compound & symmetry & functional & remark & energy of mixing ΔE$_{mix}$ (reference states: CsCdBr$_{3}$ and CsHgBr$_{3}$, both in space group P63/mmc) [meV/atom] \\
\hline
Cs2CdHgBr6 & P-3m1 & PBEsol+D3 & doubtful: it includes the strain energy of another functional's geometry & -0.396 \\